First-principles data

crystal  symmetry  functional  theoretical bandgap energy [eV]  observed
Ba3Sr2Ti5O15  C2/m, monoclinic  hybrid DFT (HSE06)  3.3  Ba0.6Sr0.4TiO3 (alloy, Pm-3m): optical gap = 3.1 eV (ceramic, UV-vis absorption)
Sb5O7I  P2_1/c, monoclinic  B3LYP  3.9  optical gap = 3.3 eV (2MC, single crystal, 298 K, optical absorption edge)